compound & system & method & remark & result \\
\hline
the reaction CH3CHNCH3* → CH3CNCH3* + H* on Si-terminated IrSi(011) (axes b < a < c) & - & harmonic transition-state theory on rev-vdW-DF2 & this method missed its lab check on barriers & 200 °C forward rate constant, log10(k/s⁻¹) 9.5; 300 °C forward rate constant, log10(k/s⁻¹) 10.0; 400 °C forward rate constant, log10(k/s⁻¹) 10.3; log10 kb (s⁻¹ per site, unit coverages) at 300 °C 6.3; log10 of the reactive sticking probability at 300 °C 0.0 \\
reaction NH3* → NH2* + H* on Si-terminated ZrSi2(021) (axes c < a < b) & - & harmonic transition-state theory on r2SCAN+rVV10//rev-vdW-DF2 & the same calculation in rev-vdW-DF2 missed its lab check on barriers & 200 °C forward rate constant, log10(k/s⁻¹) 5.2; 300 °C forward rate constant, log10(k/s⁻¹) 6.5; 400 °C forward rate constant, log10(k/s⁻¹) 7.4; log10 kb (s⁻¹ per site, unit coverages) at 300 °C -4.9; log10 of the reactive sticking probability at 300 °C -1.2 \\
CH3OH(a) → CH3(a) + OH(a) on the ruthenium (10-11) surface & - & harmonic transition-state theory on r2SCAN+rVV10//rev-vdW-DF2 & the same calculation in rev-vdW-DF2 missed its lab check on barriers & 200 °C forward rate constant, log10(k/s⁻¹) -1.7; 300 °C forward rate constant, log10(k/s⁻¹) 0.9; 400 °C forward rate constant, log10(k/s⁻¹) 2.6; log10 kb (s⁻¹ per site, unit coverages) at 300 °C -13.2; log10 of the reactive sticking probability at 300 °C -7.1 \\
the reaction (Cp)* → CHCHCHCHCH* on Ni/Si-terminated NiSi(010) (axes b < a < c) & - & harmonic transition-state theory on optB88-vdW//rev-vdW-DF2 & the same calculation in rev-vdW-DF2 missed its lab check on barriers; the barrier may be too low, as DFT didn't follow the whole path & 200 °C forward rate constant, log10(k/s⁻¹) 0.1; 300 °C forward rate constant, log10(k/s⁻¹) 2.4; 400 °C forward rate constant, log10(k/s⁻¹) 4.0 \\
reaction Ir(cyclo[C(CHCH3)CHCHCHCH])(cod)* → Ir(cod)* + cyclo[C(CHCH3)CHCHCHCH]* on Al/Ir-terminated IrAl(110) & cod: 1,5-cyclooctadiene & harmonic transition-state theory on RPBE//rev-vdW-DF2 & - & 200 °C forward rate constant, log10(k/s⁻¹) 12.9; 300 °C forward rate constant, log10(k/s⁻¹) 13.0; 400 °C forward rate constant, log10(k/s⁻¹) 13.1; log10 kb (s⁻¹ per site, unit coverages) at 300 °C -1.3 \\
reaction Cu(cyclo[CH2CH2CHCHCH2CHCHCH])(hfac)* → Cu(hfac)* + cyclo[CH2CH2CHCHCH2CHCHCH]* on Cu(111) & hfac: hexafluoroacetylacetonate & harmonic transition-state theory on rev-vdW-DF2 & this method missed its lab check on barriers; no saddle, as the path falls straight to the products & 200 °C forward rate constant, log10(k/s⁻¹) 11.7; 300 °C forward rate constant, log10(k/s⁻¹) 11.7; 400 °C forward rate constant, log10(k/s⁻¹) 11.8; log10 kb (s⁻¹ per site, unit coverages) at 300 °C 12.7 \\
dissociation of adsorbed SiH3Cl into SiH3* and Cl* on Si-terminated Mo5Si3(110) & - & harmonic transition-state theory on r2SCAN+rVV10//rev-vdW-DF2 & the same calculation in rev-vdW-DF2 missed its lab check on barriers; a lower path, on which other bonds change too, may exist; it probably has a faster way to split & 200 °C forward rate constant, log10(k/s⁻¹) 0.5; 300 °C forward rate constant, log10(k/s⁻¹) 2.6; 400 °C forward rate constant, log10(k/s⁻¹) 4.1; log10 kb (s⁻¹ per site, unit coverages) at 300 °C -4.3; log10 of the reactive sticking probability at 300 °C -1.4 \\
elementary step (CH3)3CNH2* → CH3C(CH2)(CH3)NH2* + H* on F-covered Ir(111) with 11.6 preadsorbed F atoms per nm² & slab area 1.03 × 10⁻¹⁴ cm² per cell & harmonic transition-state theory on RPBE//rev-vdW-DF2 & may be too fast, as any rise to the separated fragments isn't counted & 200 °C forward rate constant, log10(k/s⁻¹) 7.2; 300 °C forward rate constant, log10(k/s⁻¹) 8.1; 400 °C forward rate constant, log10(k/s⁻¹) 8.8 \\